Calculated properties

formula & symmetry & case & functional & remark & result & expt. \\
\hline
PbSb$_{2}$O$_{3}$S$_{3}$ & Cm & neutral antimony vacancy, 27 atoms per supercell & r²SCAN & - & total magnetization of the cell 1 μ_B; maximum local spin moment 0.224 μ_B & - \\
B1 PbS & - & neutral lithium at an interstitial site, 32-atom cell, Pb-rich growth conditions & r²SCAN & - & energy of formation -0.28 eV & - \\
Ge7Sn & P3m1 & neutral Ge-on-Sn antisite, under +3% of biaxial strain in the (0001) plane, 32-atom cell, Sn-rich & GGA-PBEsol & - & energy of formation -0.10 eV & - \\
H2CoO2 & P-3m1 & sheet, 3 layers & r²SCAN+rVV10 & - & computed band gap 0.00 eV & - \\
(0 1 0) Na$_{6}$ZnSn$_{2}$ surface & C2/m & film 5.5 angstroms in thickness & PET-OMat-S (machine-learned potential) & - & specific surface energy 0.25 J m⁻² & - \\
BiSbSe$_{2}$Te & - & sheet & SCAN & - & computed band gap 0.98 eV & - \\
w-BN & P63mc & (10-10) surface, 11.0 Å film & r²SCAN & doubtful: it includes the strain energy of another functional's geometry & specific surface energy 2.16 J m⁻² & - \\
C & - & nitrogen at a substitutional site in a sheet, 1 out of 32 & PBE+D3 & doubtful & work function φ 3.39 eV & - \\
Au2P3TeI2 & Pm & - & PET-OMat-S (machine-learned potential) & doubtful: the cell and its end members may not have kept one structure & excess enthalpy over a mechanical mixture of Pmma AuTe$_{2}$I and Pmma AuP$_{2}$I 24.30 meV per atom & - \\
BiPTa$_{2}$O$_{4}$S$_{4}$ & Cm & sheet, 2-layer-thick film & HSE06 & - & computed smallest valence-to-conduction band gap at the same k-point 2.984 eV & - \\
Cd$_{3}$Hg$_{3}$SeS$_{2}$Te$_{3}$ & Cm & - & PET-OMat-S (machine-learned potential) & - & V/N 32.2 Å^3/atom & - \\
NdRh2Si2 & I4/mmm & neutral Nd-on-Rh antisite, 25-atom cell & GGA-PBE & - & density of states N(E) averaged over approximately E$_{F}$ ± 0.4 eV 0.446 states/eV per atom & - \\
IrNiCuAl$_{3}$ & P4mm & - & GGA-PBE & - & computed band gap 0.00 eV & - \\
(1 1 0) Mn$_{3}$Zn$_{2}$Al surface & P4/mmm & film 7.8 angstroms in thickness & GGA-PBE & - & net magnetic moment μ 1.54 μB/atom & - \\
SrPb$_{3}$S$_{2}$Se$_{2}$ & R$\bar{3}$m & silver replacing strontium, 1 out of 4 & GGA-PBE & - & substitutional energy 4.62 eV & - \\
wurtzite InAs & P63mc & (11-20) surface, 12.9 Å film & GGA-PBE & doubtful: it includes the strain energy of another functional's geometry & specific surface energy 0.40 J m⁻² & InAs (F-43m): surface energy 0.43 J/m² (single crystal, (110) face, indentation) \\